First-principles data

Hf2GeSiO8 (P2/m, No. 10); optB88-vdW; direction-averaged hole mass mh (harmonic mean): 1.737 m_0